Computed values

CsRbPb2I6 (P4/mmm) by GGA-PBE → CBM effective mass 0.17 m0
SnZn2GeO6 (R3, #146) by GGA-PBEsol → CBM effective mass 0.20 m0
Zn5S3SeTe (Imm2, #44), -0.5% biaxial strain in the (001) plane by LAK → CBM effective mass 0.18 m0
M'-yttrium orthotantalate (P2/c, #13) by GGA-PBE → CBM effective mass 1.77 m0
Mo2SSeTe2 (Cm, #8), +6.75% shear strain between [100] and [010] by LDA → CBM effective mass 0.77 m0
Ti2LaKO6 (Pmm2, #25) by r²SCAN → CBM effective mass 0.66 m0
Sb2SSeI2 (P21/m, #11), -1.6% uniaxial strain along [001] by PBE+D3(BJ) → CBM effective mass 0.34 m0
ZrGeSi2O8 (P2/m, #10) by SCAN → CBM effective mass 0.72 m0
ZrHf2O6 (I4/mmm, #139), at 8 GPa by r²SCAN → CBM effective mass 0.99 m0
MoWO6 (P21/m, #11), +2% biaxial strain in the (001) plane, other dimensions held by rVV10 → CBM effective mass 0.79 m0
MoLaCsO5 (P4/nmm, #129) by GGA-PBEsol (remark: doubtful) → CBM effective mass 8.46 m0
Mg2SrP2 (P-3m1, #164), on the lattice of SrMg2As2 by GGA-PBEsol → CBM effective mass 0.39 m0
InBiO2S (I4mm, #107) by r²SCAN → CBM effective mass 0.68 m0
dithallium carbonate (C2/m, #12), +1.5% biaxial strain in the (010) plane by mBJ (remark: doubtful) → CBM effective mass 0.76 m0
Mo2Se3Te (P3m1, #156), -0.5% biaxial strain in the (0001) plane by PBE+D3(BJ) → CBM effective mass 0.50 m0
TiZrHfPb3O9 (P3m1, #156), +1% biaxial strain in the (0001) plane by revPBE → CBM effective mass 0.48 m0
Al2Ga4SbPAs4 (C2, #5), -2% biaxial strain in the (001) plane by LDA → CBM effective mass 0.06 m0
K2SrH2Br2 (P4/mmm) by PBE+D3 → CBM effective mass 0.72 m0
h-boron nitride (P63/mmc, #194) by r²SCAN+rVV10 → CBM effective mass 0.54 m0
KLiTa2O6 (R3) by GGA-PBE → CBM effective mass 0.65 m0
Al4MgCoO8 (F-43m, #216) by GGA-PBEsol → CBM effective mass 2.86 m0
AlGaN2 (P3m1, #156), +3% biaxial strain in the (0001) plane, other dimensions held by GGA-PBEsol → CBM effective mass 0.21 m0
MoWSe3Te (P3m1, #156) by rev-vdW-DF2 (remark: doubtful) → CBM effective mass 0.76 m0
Sc3InN4 (Pm, #6), on the lattice of InGa3N4 by SCAN → CBM effective mass 0.47 m0
Ba2TiSnO6 (Pmm2), +1.6% uniaxial strain along [001] by r²SCAN → CBM effective mass 0.39 m0
Al3PAsSb (Imm2, #44) by WC (remark: doubtful) → CBM effective mass 0.33 m0
In2Na2GeS6 (Cc, #9), +2.25% uniaxial strain along [100] by LDA → CBM effective mass 0.26 m0
Ge2CO6 (C222) by GGA-PBEsol → CBM effective mass 0.49 m0
Al4PAs3 (R3m, #160) by optB88-vdW → CBM effective mass 0.33 m0
Al2KRbBr8 (Cmmm, #65) by GGA-PBEsol → CBM effective mass 0.33 m0
lithium metaarsenite (P3m1, #156) by PBE+rVV10L → CBM effective mass 1.06 m0
dialuminum trisulfide (Cc, #9) by GGA-PBEsol → CBM effective mass 0.50 m0